Computed values

| Crystal | Space group | System | Theory | Result |
|---|---|---|---|---|
| La3Au2Zn | P4/mmm | - | DFT-PBEsol | DOS near EF (about ±0.4 eV) 0.917 states/eV per atom; highest phonon frequency at q = 0 for the cell used in the calculation 137.4 cm⁻¹ |
| rhombohedral CuLaO₃ | - | - | LDA (VWN) | DOS near EF (about ±0.4 eV) 0.267 states/eV per atom |
| AuGaInTi | Pmmm | - | DFT-r2SCAN | DOS near EF (about ±0.4 eV) 0.489 states/eV per atom; highest phonon frequency at q = 0 for the cell used in the calculation 239.3 cm⁻¹; mixing energy relative to TiAuIn₂ and TiAuGa₂ in the P4/mmm structure 27.25 meV/atom |
| InPdPtSc | Imm2 | - | DFT-PBEsol | DOS near EF (about ±0.4 eV) 0.488 states/eV per atom |
| Al₃Fe₆Si₂V | Cmmm | +0.8% [001] uniaxial strain | HISS | DOS near EF (about ±0.4 eV) 0.270 states/eV per atom; E_strain 0.946 meV/atom; uniaxial stress (tension positive) 3.431 GPa |
| S₃W | Imma | - | DFT-r2SCAN | DOS near EF (about ±0.4 eV) 0.493 states/eV per atom; highest phonon frequency at q = 0 for the cell used in the calculation 494.3 cm⁻¹ |
| Hf₅S₂Se₆Te₂ | P3m1 | - | rVV10 | DOS near EF (about ±0.4 eV) 0.228 states/eV per atom; GH 21.56 GPa; VRH Young's modulus 53.48 GPa; elastic tensor component C11 102.0 GPa; elastic tensor component C12 21.11 GPa; elastic tensor component C13 12.32 GPa |
| FeGaN₈ | P-1 | - | DFT-PBEsol | DOS near EF (about ±0.4 eV) 0.225 states/eV per atom; GH 152.3 GPa; VRH Young's modulus 373.9 GPa; highest phonon frequency at q = 0 for the cell used in the calculation 1221 cm⁻¹; Poisson's ratio (Voigt–Reuss–Hill average) 0.227; longitudinal wave speed cL in a polycrystal 9.249 km/s |
| Al₄SrY | F-43m | - | DFT (LDA) | DOS near EF (about ±0.4 eV) 0.541 states/eV per atom |
| CoSn4 | Ccce | - | DFT-r2SCAN | DOS near EF (about ±0.4 eV) 0.419 states/eV per atom |
| NbW₅ | P-1 | - | rVV10 | DOS near EF (about ±0.4 eV) 0.409 states/eV per atom |
| Co₄Ga₆NiPt | I4/mmm | under 5 GPa pressure | r²SCAN+SOC | DOS near EF (about ±0.4 eV) 0.365 states/eV per atom |
| C₆MoNbSi₄ | Pmm2 | - | SCAN | DOS near EF (about ±0.4 eV) 0.270 states/eV per atom |
| Sn2Ge3Se6 | C2 | - | rVV10 | DOS near EF (about ±0.4 eV) 0.347 states/eV per atom |
| AuSr₄ | P2/m | - | MS-B86bl | DOS near EF (about ±0.4 eV) 0.981 states/eV per atom |
| Ca₄GeMn₄Sn₃ | I4mm | with the lattice vectors of Sr₄Mn₄Sn₃Ge | HSEsol | DOS near EF (about ±0.4 eV) 0.292 states/eV per atom; near-EF spin polarization -33.75 %; maximum local spin moment 4.553 μB |